Simulation summary

- Hf$_{2}$NbTe$_{6}$ (P-31m): r²SCAN+D3(BJ) calculated density 7.696 g/cm^3, ⟨d$_{NN}$⟩ 2.835 Å, lattice parameter a 6.689 Å, unit-cell parameter c 6.769 Å, mean nearest-neighbour (NN) distance of hafnium for a coordination number of 6 2.862 Å, mean nearest-neighbour (NN) distance of niobium for a coordination number of 6 2.828 Å
- CdInBiTe (R3m): DFT (r2SCAN) calculated density 6.329 g/cm^3, ⟨d$_{NN}$⟩ 2.881 Å, lattice parameter a 4.711 Å, unit-cell parameter c 23.09 Å, In-site bond length averaged over the 4 nearest neighbours 2.885 Å
- BaAg$_{2}$HfS$_{4}$ (I222): DFT-PBEsol calculated density 5.712 g/cm^3, ⟨d$_{NN}$⟩ 2.507 Å, lattice parameter a 6.456 Å, b 7.223 Å, unit-cell parameter c 8.227 Å, mean nearest-neighbour (NN) distance of sulfur for a coordination number of 2 2.406 Å
- TiNbPd$_{4}$ (Pmmm): DFT (r2SCAN) calculated density 10.21 g/cm^3, ⟨d$_{NN}$⟩ 2.745 Å, lattice parameter a 2.895 Å, b 3.752 Å, unit-cell parameter c 8.482 Å, Ti-site bond length averaged over the 12 nearest neighbours 2.777 Å